Calculated properties

TlTbSe₂ in R3̄m, holes by r2SCAN + SOC → thermopower S with 1e+18 carriers/cm³ at room temperature 335 μV K⁻¹, thermopower S with 1e+19 carriers/cm³ at room temperature 154 μV K⁻¹, thermopower S with 1e+20 carriers/cm³ at room temperature 45 μV K⁻¹
Zr₃GeO₈ in I4̄2m, holes by HSE06 + SOC → thermopower S with 1e+18 carriers/cm³ at room temperature 681 μV K⁻¹, thermopower S with 1e+19 carriers/cm³ at room temperature 483 μV K⁻¹, thermopower S with 1e+20 carriers/cm³ at room temperature 293 μV K⁻¹, thermopower S with 1e+21 carriers/cm³ at room temperature 148 μV K⁻¹
YWN₃ in C2/c, holes by HSE06 + SOC → thermopower S with 1e+18 carriers/cm³ at room temperature 532 μV K⁻¹, thermopower S with 1e+19 carriers/cm³ at room temperature 335 μV K⁻¹, thermopower S with 1e+20 carriers/cm³ at room temperature 150 μV K⁻¹, thermopower S with 1e+21 carriers/cm³ at room temperature 40 μV K⁻¹
KScO₂ in R3̄m, holes by HSE06 + SOC → thermopower S with 1e+18 carriers/cm³ at room temperature 650 μV K⁻¹, thermopower S with 1e+19 carriers/cm³ at room temperature 453 μV K⁻¹, thermopower S with 1e+20 carriers/cm³ at room temperature 268 μV K⁻¹, thermopower S with 1e+21 carriers/cm³ at room temperature 127 μV K⁻¹
ordered Sc₀.₂₅Ga₀.₇₅N in Cm, n-type carriers by HSE06 + SOC → thermopower S with 1e+18 carriers/cm³ at room temperature -306 μV K⁻¹, thermopower S with 1e+19 carriers/cm³ at room temperature -130 μV K⁻¹, thermopower S with 1e+20 carriers/cm³ at room temperature -34 μV K⁻¹
copper tungsten sulfide in P4̄2m, holes by HSE06 + SOC → thermopower S with 1e+18 carriers/cm³ at room temperature 585 μV K⁻¹, thermopower S with 1e+19 carriers/cm³ at room temperature 389 μV K⁻¹, thermopower S with 1e+20 carriers/cm³ at room temperature 208 μV K⁻¹, thermopower S with 1e+21 carriers/cm³ at room temperature 88 μV K⁻¹
bismuth iodide in P3̄1m, holes by r2SCAN + SOC (remark: The undoped crystal's own electrons and holes change the coefficient by 10 μV/K or more up to 10¹⁸ per cm³ at 900 K, and the second set's often at heavier doping and lower temperature too. Those values hang on the gap, and on giving electrons and holes the same relaxation time. r2SCAN usually makes a gap too narrow. HSE06 gives these bands a gap of 1.53 eV) → thermopower S with 1e+18 carriers/cm³ at room temperature 620 μV K⁻¹, thermopower S with 1e+19 carriers/cm³ at room temperature 424 μV K⁻¹, thermopower S with 1e+20 carriers/cm³ at room temperature 244 μV K⁻¹, thermopower S with 1e+21 carriers/cm³ at room temperature 98 μV K⁻¹
Hf₂TiPd₄As₄ in Pm, n-type carriers by r2SCAN + SOC (remark: The undoped crystal's own electrons and holes change the coefficient by 10 μV/K or more up to 10²⁰ per cm³ at 300 K, up to 10²¹ at 600 K and up to 10²¹ at 900 K, and the second set's often at heavier doping and lower temperature too. Those values, of which some even have their sign reversed, hang on the overlap, and on giving electrons and holes the same relaxation time. r2SCAN can close a real gap. HSE06 gives these bands no gap) → thermopower S with 1e+18 carriers/cm³ at room temperature 4 μV K⁻¹, thermopower S with 1e+19 carriers/cm³ at room temperature 2 μV K⁻¹, thermopower S with 1e+20 carriers/cm³ at room temperature -11 μV K⁻¹, thermopower S with 1e+21 carriers/cm³ at room temperature -39 μV K⁻¹
ZnTiN2 in I-42d, holes by r2SCAN + SOC → thermopower S with 1e+18 carriers/cm³ at room temperature 620 μV K⁻¹, thermopower S with 1e+19 carriers/cm³ at room temperature 422 μV K⁻¹, thermopower S with 1e+20 carriers/cm³ at room temperature 233 μV K⁻¹, thermopower S with 1e+21 carriers/cm³ at room temperature 97 μV K⁻¹
BaAu2GeSe2S2 in C2, holes by r2SCAN + SOC (remark: The undoped crystal's own electrons and holes change the coefficient by 10 μV/K or more up to 10¹⁸ per cm³ at 900 K, and the second set's often at heavier doping and lower temperature too. Those values hang on the gap, and on giving electrons and holes the same relaxation time. r2SCAN usually makes a gap too narrow. HSE06 gives these bands a gap of 1.38 eV) → thermopower S with 1e+18 carriers/cm³ at room temperature 434 μV K⁻¹, thermopower S with 1e+19 carriers/cm³ at room temperature 240 μV K⁻¹, thermopower S with 1e+20 carriers/cm³ at room temperature 82 μV K⁻¹, thermopower S with 1e+21 carriers/cm³ at room temperature 16 μV K⁻¹
CaAl₂SiO₆ in Cc, n-type carriers by HSE06 + SOC → thermopower S with 1e+18 carriers/cm³ at room temperature -385 μV K⁻¹, thermopower S with 1e+19 carriers/cm³ at room temperature -196 μV K⁻¹, thermopower S with 1e+20 carriers/cm³ at room temperature -60 μV K⁻¹
Cu₂InAlSe₄ in I4̄2m, holes by r2SCAN + SOC (remark: The undoped crystal's own electrons and holes change the coefficient by 10 μV/K or more up to 10¹⁹ per cm³ at 600 K and up to 10¹⁹ at 900 K, and the second set's often at heavier doping and lower temperature too. Those values, of which some even have their sign reversed, hang on the gap, and on giving electrons and holes the same relaxation time. r2SCAN usually makes a gap too narrow. HSE06 gives these bands a gap of 1.14 eV) → thermopower S with 1e+18 carriers/cm³ at room temperature 544 μV K⁻¹, thermopower S with 1e+19 carriers/cm³ at room temperature 351 μV K⁻¹, thermopower S with 1e+20 carriers/cm³ at room temperature 180 μV K⁻¹, thermopower S with 1e+21 carriers/cm³ at room temperature 74 μV K⁻¹
Hf₃PN₆ in Cmc2₁, n-type carriers by HSE06 + SOC → thermopower S with 1e+18 carriers/cm³ at room temperature 1 μV K⁻¹, thermopower S with 1e+19 carriers/cm³ at room temperature 1 μV K⁻¹, thermopower S with 1e+20 carriers/cm³ at room temperature 3 μV K⁻¹, thermopower S with 1e+21 carriers/cm³ at room temperature 11 μV K⁻¹
Sr₆P₃N in R3̄, n-type carriers by HSE06 + SOC → thermopower S with 1e+18 carriers/cm³ at room temperature -318 μV K⁻¹, thermopower S with 1e+19 carriers/cm³ at room temperature -140 μV K⁻¹, thermopower S with 1e+20 carriers/cm³ at room temperature -38 μV K⁻¹
BaCaTaN₃ in Cmcm, holes by r2SCAN + SOC → thermopower S with 1e+18 carriers/cm³ at room temperature 657 μV K⁻¹, thermopower S with 1e+19 carriers/cm³ at room temperature 461 μV K⁻¹, thermopower S with 1e+20 carriers/cm³ at room temperature 278 μV K⁻¹, thermopower S with 1e+21 carriers/cm³ at room temperature 123 μV K⁻¹
BaZrGe₂O₇ in C2, holes by HSE06 + SOC → thermopower S with 1e+18 carriers/cm³ at room temperature 664 μV K⁻¹, thermopower S with 1e+19 carriers/cm³ at room temperature 466 μV K⁻¹, thermopower S with 1e+20 carriers/cm³ at room temperature 275 μV K⁻¹, thermopower S with 1e+21 carriers/cm³ at room temperature 121 μV K⁻¹
Tl₃BiCl₆ in P4₂/m, n-type carriers by r2SCAN + SOC → thermopower S with 1e+18 carriers/cm³ at room temperature -464 μV K⁻¹, thermopower S with 1e+19 carriers/cm³ at room temperature -275 μV K⁻¹, thermopower S with 1e+20 carriers/cm³ at room temperature -132 μV K⁻¹, thermopower S with 1e+21 carriers/cm³ at room temperature -19 μV K⁻¹
Sr₂ZnAs₂ in Cmc2₁, n-type carriers by r2SCAN + SOC (remark: The undoped crystal's own electrons and holes change the coefficient by 10 μV/K or more up to 10¹⁸ per cm³ at 900 K, and the second set's often at heavier doping and lower temperature too. Those values hang on the gap, and on giving electrons and holes the same relaxation time. r2SCAN usually makes a gap too narrow. HSE06 gives these bands a gap of 1.12 eV) → thermopower S with 1e+18 carriers/cm³ at room temperature -259 μV K⁻¹, thermopower S with 1e+19 carriers/cm³ at room temperature -102 μV K⁻¹, thermopower S with 1e+20 carriers/cm³ at room temperature -63 μV K⁻¹
SrAg₄Sb₂ in R3̄m, holes by r2SCAN + SOC (remark: The undoped crystal's own electrons and holes change the coefficient by 10 μV/K or more up to 10²¹ per cm³ at 300 K, up to 10²¹ at 600 K and up to 10²¹ at 900 K, and the second set's often at heavier doping and lower temperature too. Those values, of which some even have their sign reversed, hang on the overlap, and on giving electrons and holes the same relaxation time. r2SCAN can close a real gap. HSE06 gives these bands no gap) → thermopower S with 1e+18 carriers/cm³ at room temperature -10 μV K⁻¹, thermopower S with 1e+19 carriers/cm³ at room temperature -10 μV K⁻¹, thermopower S with 1e+20 carriers/cm³ at room temperature -10 μV K⁻¹, thermopower S with 1e+21 carriers/cm³ at room temperature 1 μV K⁻¹
ordered Mg₀.₂₅Hg₀.₇₅Se in I4̄2m, n-type carriers by r2SCAN + SOC (remark: The undoped crystal's own electrons and holes change the coefficient by 10 μV/K or more up to 10¹⁸ per cm³ at 600 K and up to 10¹⁸ at 900 K, and the second set's often at heavier doping and lower temperature too. Those values hang on the gap, and on giving electrons and holes the same relaxation time. r2SCAN usually makes a gap too narrow. HSE06 gives these bands a gap of 0.69 eV) → thermopower S with 1e+18 carriers/cm³ at room temperature -126 μV K⁻¹, thermopower S with 1e+19 carriers/cm³ at room temperature -45 μV K⁻¹
AlSb in F-43m, electrons by r2SCAN + SOC → thermopower S with 1e+18 carriers/cm³ at room temperature -524 μV K⁻¹, thermopower S with 1e+19 carriers/cm³ at room temperature -327 μV K⁻¹, thermopower S with 1e+20 carriers/cm³ at room temperature -143 μV K⁻¹, thermopower S with 1e+21 carriers/cm³ at room temperature -55 μV K⁻¹
Sr2CaMgSe4 in P2/m, electrons by HSE06 + SOC → thermopower S with 1e+18 carriers/cm³ at room temperature -455 μV K⁻¹, thermopower S with 1e+19 carriers/cm³ at room temperature -265 μV K⁻¹, thermopower S with 1e+20 carriers/cm³ at room temperature -114 μV K⁻¹, thermopower S with 1e+21 carriers/cm³ at room temperature -33 μV K⁻¹
BiIn3S4 in Cc, holes by r2SCAN + SOC (remark: The undoped crystal's own electrons and holes change the coefficient by 10 μV/K or more up to 10¹⁸ per cm³ at 600 K and up to 10¹⁹ at 900 K, and the second set's often at heavier doping and lower temperature too. Those values, of which some even have their sign reversed, hang on the gap, and on giving electrons and holes the same relaxation time. r2SCAN usually makes a gap too narrow. HSE06 gives these bands a gap of 1.05 eV) → thermopower S with 1e+18 carriers/cm³ at room temperature 562 μV K⁻¹, thermopower S with 1e+19 carriers/cm³ at room temperature 367 μV K⁻¹, thermopower S with 1e+20 carriers/cm³ at room temperature 195 μV K⁻¹, thermopower S with 1e+21 carriers/cm³ at room temperature 65 μV K⁻¹
LiAsF6 in R-3, electrons by r2SCAN + SOC → thermopower S with 1e+18 carriers/cm³ at room temperature -514 μV K⁻¹, thermopower S with 1e+19 carriers/cm³ at room temperature -318 μV K⁻¹, thermopower S with 1e+20 carriers/cm³ at room temperature -140 μV K⁻¹, thermopower S with 1e+21 carriers/cm³ at room temperature -38 μV K⁻¹
LiSrSbS₃ in P2₁/c, holes by HSE06 + SOC → thermopower S with 1e+18 carriers/cm³ at room temperature 550 μV K⁻¹, thermopower S with 1e+19 carriers/cm³ at room temperature 353 μV K⁻¹, thermopower S with 1e+20 carriers/cm³ at room temperature 172 μV K⁻¹, thermopower S with 1e+21 carriers/cm³ at room temperature 63 μV K⁻¹
ScAlWO6 in P-31c, holes by r2SCAN + SOC → thermopower S with 1e+18 carriers/cm³ at room temperature 739 μV K⁻¹, thermopower S with 1e+19 carriers/cm³ at room temperature 541 μV K⁻¹, thermopower S with 1e+20 carriers/cm³ at room temperature 343 μV K⁻¹, thermopower S with 1e+21 carriers/cm³ at room temperature 156 μV K⁻¹
Ba₂BiScO₅ in Cmc2₁, holes by r2SCAN + SOC (remark: The holes are so heavy that they may hop rather than move in bands, which the calculation assumes) → thermopower S with 1e+18 carriers/cm³ at room temperature 776 μV K⁻¹, thermopower S with 1e+19 carriers/cm³ at room temperature 577 μV K⁻¹, thermopower S with 1e+20 carriers/cm³ at room temperature 380 μV K⁻¹, thermopower S with 1e+21 carriers/cm³ at room temperature 188 μV K⁻¹
alpha-magnesium pyrovanadate, n-type carriers by r2SCAN + SOC (remark: The electrons are so heavy that they may hop rather than move in bands, which the calculation assumes) → thermopower S with 1e+18 carriers/cm³ at room temperature -810 μV K⁻¹, thermopower S with 1e+19 carriers/cm³ at room temperature -611 μV K⁻¹, thermopower S with 1e+20 carriers/cm³ at room temperature -413 μV K⁻¹, thermopower S with 1e+21 carriers/cm³ at room temperature -216 μV K⁻¹
ordered Hf₀.₂₅Zr₀.₇₅O₂ in I4̄2m, holes by r2SCAN + SOC → thermopower S with 1e+18 carriers/cm³ at room temperature 770 μV K⁻¹, thermopower S with 1e+19 carriers/cm³ at room temperature 572 μV K⁻¹, thermopower S with 1e+20 carriers/cm³ at room temperature 375 μV K⁻¹, thermopower S with 1e+21 carriers/cm³ at room temperature 189 μV K⁻¹
ScInO₃ in P6₃/mmc, holes by r2SCAN + SOC → thermopower S with 1e+18 carriers/cm³ at room temperature 766 μV K⁻¹, thermopower S with 1e+19 carriers/cm³ at room temperature 568 μV K⁻¹, thermopower S with 1e+20 carriers/cm³ at room temperature 371 μV K⁻¹, thermopower S with 1e+21 carriers/cm³ at room temperature 188 μV K⁻¹
α-arsenic(III) selenide, n-type carriers by r2SCAN + SOC → thermopower S with 1e+18 carriers/cm³ at room temperature -617 μV K⁻¹, thermopower S with 1e+19 carriers/cm³ at room temperature -419 μV K⁻¹, thermopower S with 1e+20 carriers/cm³ at room temperature -226 μV K⁻¹, thermopower S with 1e+21 carriers/cm³ at room temperature -61 μV K⁻¹
orthorhombic antiperovskite Sr₃SiO, holes by r2SCAN + SOC (remark: The undoped crystal's own electrons and holes change the coefficient by 10 μV/K or more up to 10¹⁸ per cm³ at 600 K and up to 10¹⁹ at 900 K, and the second set's often at heavier doping and lower temperature too. Those values hang on the gap, and on giving electrons and holes the same relaxation time. r2SCAN usually makes a gap too narrow. HSE06 gives these bands a gap of 0.71 eV) → thermopower S with 1e+18 carriers/cm³ at room temperature 437 μV K⁻¹, thermopower S with 1e+19 carriers/cm³ at room temperature 250 μV K⁻¹, thermopower S with 1e+20 carriers/cm³ at room temperature 100 μV K⁻¹, thermopower S with 1e+21 carriers/cm³ at room temperature 21 μV K⁻¹